First-principles data

| Compound | Symmetry | Method | Remark | Result |
|---|---|---|---|---|
| Al3Ga2Sb2As3 | Cm | HSE | doubtful: it includes the strain energy of another functional's geometry | enthalpy of mixing ΔH_mix from the Cm end members Al5Sb2As3 and Ga5Sb2As3 -10.14 meV per atom |
| CGa4Cl6O | R3m, no. 160 | HSE06+D3(BJ) | - | calculated band gap 3.61 eV |